Q: What does r2SCAN+rVV10 give for a single Co adatom on Cu(111) with Si in a quarter of its top layer (remark: the added element's arrangement is assumed)?
A: The distance to the nearest Cu atom (at the easiest hop's saddle) is 2.32 Å, the height above the clean surface's outermost atom (at the easiest hop's saddle) is 1.82 Å, the Bader charge (at the easiest hop's saddle) is 0.25 e and the magnitude of its Hirshfeld spin moment (at the easiest hop's saddle) is 2.13 μB.

Q: What does ωB97X-D3(BJ) give for gaseous WF6(PMe3)⁺ (doublet, in loosely held pieces, cation of: hexafluoro(trimethylphosphine)tungsten)?
A: The shortest W-F distance is 1.806 Å and the W-P distance is 4.546 Å.

Task: estimate the DLPNO-CCSD(T)/CBS//B3LYP-D4 plus ωB97M-V/SMD solvation result for HCl-mediated Si–N bond cleavage in the Si(NH2)2F-NHSiH3 cluster model of SiN_x in water (3 further explicit waters, etchant at 1 mol/L, its parts already together, associative path) (remark: this method missed its lab check).
Answer: Gibbs energy of the third intermediate relative to the separated reactants (adduct, 25 °C) -67.0 kJ/mol, Gibbs energy of the fourth transition state relative to the separated reactants (Si-Cl forms, 25 °C) 10.5 kJ/mol, Gibbs energy of the fourth intermediate relative to the separated reactants (adduct, 25 °C) -14.6 kJ/mol, Gibbs energy of the fifth transition state relative to the separated reactants (Si-N breaks, 25 °C) 10.1 kJ/mol and Gibbs energy of the product complex relative to the separated reactants (25 °C) -40.6 kJ/mol

Q: What does DD-PBE0 on HSE06 geometries give for a technetium substitutional on gallium in InGaZnO4 (indium gallium zinc oxide) [P2/m] (Ga and Zn ordered in rows, charge +2, spin 1, about Cs symmetry, nucleus: Tc with 5 O at 1.78 to 2.10 Å, part of the defect and with the most spin) (remark: transition-metal guests' couplings missed their lab check; the orbital term is left out, and may be large)?
A: The isotropic ⁹⁹Tc hyperfine coupling a is -337 MHz and the axial ⁹⁹Tc hyperfine coupling b (A∥ = a + 2b) is 65.6 MHz.

Task: estimate the harmonic transition-state theory on optB88-vdW//rev-vdW-DF2 result for the reaction Mo(EtCp)* → Mo(cyclo[C(CHCH3)CHCHCHCH])* + H* on Mo(110) (remark: the same calculation in rev-vdW-DF2 missed its lab check on barriers).
Answer: log10 of the forward rate constant in s⁻¹ (200 °C) 10.3, log10 of the forward rate constant in s⁻¹ (300 °C) 10.7, log10 of the forward rate constant in s⁻¹ (400 °C) 11.1 and log10 of the backward rate constant in s⁻¹ (300 °C, per site at unit coverages) 5.5

Q: What does ωB97M-V//ωB97X-D3(BJ) give for the gas-phase addition of Si2H6 to OsO4 to form OsO2(SiH3O)2 (remark: not checked against measurements)?
A: The activation enthalpy at 298 K (from separated reactants, singlet path) is 67.8 kJ/mol.

Q: What does PBE0-D3(BJ)/SMD//B3LYP-D4 give for the aqueous cleavage of the Ge-Ge bond of Ge(OH)3-GeH3 (a cluster model of germanium) by HF (3 further explicit waters, etchant at 1 mol/L, associative path) (remark: this method missed its lab check)?
A: The Gibbs energy of the reactant complex relative to the separated reactants (25 °C) is 15.8 kJ/mol, the Gibbs energy of the first intermediate relative to the separated reactants (adduct, 25 °C) is 48.8 kJ/mol, the Gibbs energy of the second intermediate relative to the separated reactants (with the bond broken and a new group on the center, 25 °C) is 149.0 kJ/mol and the Gibbs energy of the product complex relative to the separated reactants (25 °C) is 29.4 kJ/mol.

Task: estimate the ωB97M-V//r2SCAN+rVV10 result for F2 adsorbed on α-cristobalite SiO2(101) with 4.9 Si-CH3 per nm² (coverage 0.61 per nm², intact) (remark: not checked against measurements; at best metastable, as a reacted form is lower in r2SCAN+rVV10).
Answer: adsorption energy (negative if bound) -0.08 eV

Q: What does PBEsol on rescaled r2SCAN geometries give for interstitial hydrogen in IrAl [Pm-3m] (under 1 bar of H2, if no compound forms) (remark: not checked against measurements; the real crystal is probably full of vacancies, unlike this ideal one)?
A: The log10 of the solubility in H atoms per host atom (100 °C) is -22.4, the log10 of the solubility in H atoms per host atom (400 °C) is -13.9 and the log10 of the solubility in H atoms per host atom (800 °C) is -9.9.

Task: estimate the transition-state theory on rev-vdW-DF2//r2SCAN+rVV10 result for the reaction RuCp2 → C10H9Ru* + H* (by C-H scission; RuCp2 = bis(cyclopentadienyl)ruthenium) at a full inhibitor layer of (dimethylamino)trimethylsilane (bound by SiMe3(NMe2) → SiC5H14N* + ½ H2; 1.9 per nm²), less one molecule per cell, on bare Ru(0001) slab (1.57 nm² cell, gas at 10 Pa) (remark: not checked against measurements; other bonds change too; the inhibitors move aside, over an unknown barrier; with estimated vibrations).
Answer: log10 of the reverse rate constant in s⁻¹ (250 °C) 8.9 and log10 of the reaction probability per collision (250 °C) 0.0

Q: What does B3LYP-D4/C-PCM with no outer waters give for [NiCl2(H2O)4](aq) (octahedral, triplet)?
A: The bond length from Ni to Cl is 2.389 Å, the shortest bond length from Ni to water is 2.120 Å and the longest bond length from Ni to water is 2.136 Å.

Task: estimate the r2SCAN+rVV10 result for initially clean bixbyite In2O3(111) with 20.3 adsorbed H atoms per nm² (1.78 nm² cell) (remark: a rebuilt layer, which a real surface needn't reach; electrons probably enter the slab's conduction band, so it's sensitive to the cell and method).
Answer: mean Bader charge (added H bonded to 1 O) 0.60 e and mean H-O bond length (added H bonded to 1 O) 0.977 Å

Q: What does RPBE//rev-vdW-DF2 give for decomposition of adsorbed CNH to adsorbed NH and adsorbed atomic carbon on Al/Ni-terminated NiAl(110)?
A: The activation barrier from the adsorbed reactant is 1.07 eV.

Task: estimate the r2SCAN+rVV10 result for the etch step (*N)2(*NH)Sn(NH2) + HCl(g) → (*N)2(*NH)SnCl + NH3(g) (HCl replacing NH2; Sn in place of the reacting Si atom) on β-Si3N4(0001) with a mixed termination of 6.0 NH2 nm⁻² and 6.0 NH nm⁻² (1.50 nm² cell).
Answer: change in the cell's outward dipole (after the step, with any gaseous product gone, from the surface before the step) -0.28 e Å

Q: What does r2SCAN give for the N dopant at the O site of amorphous Ga-Zn-O with cation ratio Ga:Zn = 1:1 (charge -1, as a nitride ion, with N bonded to Ga at 1.86 Å, Ga at 1.89 Å, Zn at 1.96 Å, Zn at 2.08 Å) (remark: a learned potential made the glass)?
A: The highest harmonic wavenumber of the defect's atoms, with the host held is 739 cm-1 and the Bader charge of that N is -1.59 e.

Q: What does binary-encounter-Bethe (BEB) theory on Hartree-Fock orbitals with an ωB97M-V threshold give for gaseous MoO2Cl2(NMe3) (name: dichlorodioxo(trimethylamine)molybdenum) (remark: not checked against measurements; Hartree-Fock's electronic state may differ from DFT's)?
A: The peak total electron-impact ionization cross section is 21.6 Å² and the electron energy at the peak of the ionization cross section is 82 eV.